compound, case, method, remark, thermodynamic transition level ε(+1/0) relative to the valence band maximum of amorphous ZrO₂ [eV]
an O vacancy near the interface of amorphous ZrO2 on amorphous Al2O3, "1.7 Å into the amorphous ZrO2 from interface 2, at a site bonded to 1 Al + 2 Zr", TASK, one site in one model; the glass itself may hold the carrier; includes a wider rearrangement of the stack; the carrier is trapped on other atoms nearby; not converged with the cell's size; the same calculation in HSE06 missed its lab check, 4.53